DFT results

- Cu1 Hf1 Zr1 in I4mm: PET-MAD-S 1.6 (machine-learned potential) average volume per atom 19 Å³/atom
- KCsO in P4/nmm: SevenNet-l3i5 (machine-learned potential) formation energy -0.9 eV per atom
- Be2 Hg2 S1 Te3 in Pmm2, -2% biaxial strain parallel to (001): PET-OMAD-S+D3(BJ) (machine-learned potential) E_strain 3.987 meV per atom, mean biaxial stress (tension positive) -1.351 GPa
- Ge1 Si3 W2 in Amm2: DFT-HSE06 calculated band-gap energy 0.0 eV
- Co1 Rh1 Ta1 in P63/mmc, under biaxial strain of +3% in the (0001) plane, other dimensions fixed: rSCAN calculated band-gap energy 0.0 eV
- Al1 In4 N3 Sb2 in Cm: DFT-PBEsol average volume per atom 21 Å³/atom
- Nb2 Rh3 Ta1 in P4/mmm: SG4 average volume per atom 15 Å³/atom
- Cs2Pd2PtSe4 in Fmmm, +1.5% biaxial strain in the (010) plane: DFT-r2SCAN E_strain 1.266 meV per atom, mean biaxial stress (tension positive) 0.449 GPa